First-principles data

low-density amorphous InGaZnO4 (4.75 g/cm³), Zn atom (bonded to 3 O and 1 H; to 4 O without the defect; 2.24 Å from the defect) at an O vacancy holding one H (charge -1; as H on metal; the missing O was bonded to 1 Ga and 2 Zn; nearest metals Ga at 1.8 Å, Zn at 2.3 Å, Zn at 2.7 Å, In at 3.1 Å and Ga at 3.8 Å) by r2SCAN (remark: such values missed their lab check; a learned potential made the glass; metals trap two of the electrons, and in HSE06 such forms are almost never as stable as charge +1) => ⁶⁷Zn quadrupole coupling constant (C_Q) 47.7 MHz, asymmetry parameter η of the electric field gradient tensor 0.61